First-principles data

[r2SCAN+rVV10] parallel bilayer of BN with its upper layer shifted 1/6 of the cell's long diagonal from Ab Ab stacking, sites lettered from the bottom, anions in capitals, Ab Bc is at 1/3 (remark: not checked against measurements): energy relative to Ab Bc stacking = 15.53 meV per unit cell, perpendicular distance between facing atomic planes of neighbouring layers = 3.438 angstrom, potential step (top vacuum minus bottom vacuum) = 27.2 mV